crystal & space group & method & bulk elastic modulus [GPa] \\
\hline
NiAlP & F-43m & HISS & 165 \\
Mg$_{5}$HgS$_{2}$Te$_{4}$ & P3m1 & PET-OMat-S (machine-learned potential) & 38 \\
MgAl2SeS3 & Cm & DFT (PBEsol) & 46 \\
Cd2Mg3ZnO6 & P1 & r2SCAN meta-GGA & 122 \\
Ag$_{2}$RaSiS$_{4}$ & I-42m & DFT (PBEsol) & 57 \\
Sr$_{3}$As$_{2}$ & P-3m1 & DFT (PBEsol) & 36 \\
VGeSi & I4mm & DFT-LDA & 173 \\
LiNaGeF$_{6}$ & P312 & DFT (PBEsol) & 34 \\